Compound; Space group; System; Functional; Remark; Result
In3PAsSb; P-4m2; Mg replacing In (Mg_In) (next to 2 As and 2 P), on 1 of 12 sublattice sites; LDA; -; theoretical E_gap (HOMO-LUMO) 0.000 eV
Zr2IrPtSi2; Pmn21; neutral Pt on the Si site (Pt_Si) (next to 3 Ir, 1 Pt and 5 Zr), 24-atom supercell; HSE06; -; electronic density of states near the Fermi level (within about 0.4 eV) 0.395 states/eV per atom
ScPdSn; P-62c; neutral Sn vacancy, 36-atom cell, from the pure elements; r2SCAN; -; defect formation energy 2.45 eV
Sc4MoAl3; I4/mmm; Ti substituting for Sc, 12.5% Ti; HSE06; doubtful: the average over energy may be far from the value at the Fermi level itself, and can even change the other way; electronic density of states near the Fermi level (within about 0.4 eV) 0.332 states/eV per atom
Cs2ZnSnTe4; I-42m; -; HSE06; -; "Hill shear modulus 8.23 GPa; VRH-averaged elastic modulus E 20.86 GPa; second-order elastic constant C11 24.79 GPa; second-order elastic constant C12 8.80 GPa; second-order elastic constant C13 5.19 GPa; second-order elastic constant C33 50.51 GPa"
CaRuPb2O6; P21/c; -; PBEsol; doubtful; volume 13.4 Å^3/atom
Mg2Pd3Cu3; Pmmm; Zn substituting for Cu (next to 4 Cu, 4 Mg and 4 Pd), 1 in 12; r2SCAN; -; substitutional energy -0.33 eV
LaSnSe; P4/nmm; -; HSE12; -; electronic density of states near the Fermi level (within about 0.2 eV) 0.340 states/eV per atom
WCrCo2; P4/mmm; -; r2SCAN; -; electronic density of states near the Fermi level (within about 0.4 eV) 0.780 states/eV per atom
ZrPd14Bi; P4/mmm; neutral N interstitial defect (N_i), 32-atom supercell, referenced to the pure elements; r2SCAN; -; defect formation energy 1.79 eV
Sc3CoIn2; P4/mmm; (110) surface, 4.5 Å film; HSE06; doubtful: it includes the strain energy of another functional's geometry; surface energy per unit area 1.31 J m-2
Y2PtAl; P4/mmm; (110) surface, 10.0 Å film; r²SCAN+D3(BJ)+SOC; -; E_vac − E_F 3.54 eV
1T-hafnium diselenide; P-3m1; In replacing Hf (In_Hf), 25% In substitution; rVV10; -; theoretical E_gap (HOMO-LUMO) 0.000 eV
Ta8Co3NiAl12; R-3m; -; BEEF-vdW; -; volume 14.8 Å^3/atom
Hf8C3As2N3; P-3m1; -; r2SCAN; -; E_form -1.43 eV/atom
AgTaO3 (silver tantalate); P4/mbm; -; HSEsol; -; theoretical direct gap E_g,dir 3.118 eV
Rb2K2HgP2; R-3m; In replacing Hg (In_Hg), on 1 of 4 sublattice sites; PBEsol; doubtful; "total spin moment per cell 0.250 Bohr magnetons; largest on-site spin moment 0.013 Bohr magnetons"
RuGa2Al6; P31m; -; r²SCAN-L; -; electronic density of states near the Fermi level (within about 0.4 eV) 0.276 states/eV per atom
Y4CS2; Cmmm; -; LDA; -; electronic density of states near the Fermi level (within about 0.4 eV) 0.557 states/eV per atom
La7RuPt4; Cm; Au replacing Pt (Au_Pt) (site 4 of 4), on 1 of 12 sublattice sites; HSEsol; -; electronic density of states near the Fermi level (within about 0.4 eV) 0.614 states/eV per atom
BiInO3; Pna21; (010) surface, 11.3 Å film; r²SCAN+D3(BJ); -; electron affinity χ 2.85 eV
ZrCu2Zn; Fm-3m; neutral Cu vacancy, 32-atom cell, from the pure elements; LDA; doubtful: it includes the strain energy of another functional's geometry; defect formation energy 1.11 eV
LaPt2B2C (lanthanum platinum borocarbide); I4/mmm; -; MVS; -; electronic density of states near the Fermi level (within about 0.2 eV) 0.340 states/eV per atom
KHSeO3 (potassium hydrogen selenite); P-1; (001) facet, 11.7 Å slab; HISS; -; theoretical direct gap E_g,dir 6.439 eV